Computed values

Task: estimate the rev-vdW-DF2 result for Ag_n (n = 5) on bare rutile-phase TiO2(110) (unreacted with the surface) (remark: the same calculation in r2SCAN+rVV10 missed its lab check; the heaped form may be barely stable, or a saddle; depends on the slab's thickness).
Answer: flat-lying to heaped or upright conversion energy 0.57 eV

Q: What does PBEsol give for a 4-atom Sn cluster on bare β-Si3N4(0001) (unreacted with the surface) (remark: the same calculation in r2SCAN+rVV10 missed its lab check; the surface is metastable, as it has a lower form)?
A: The flat-lying to heaped or upright conversion energy is 1.17 eV.